Computed values

formula & symmetry & system & theory & nearest-neighbor B-Si distance (charge state -3) [Å] & B displacement from the ideal lattice site, charge state -3 [Å] \\
\hline
Si2ON2 & Cmc21 & B on O's site & DD-RSH-CAM & 1.83 & 0.69 \\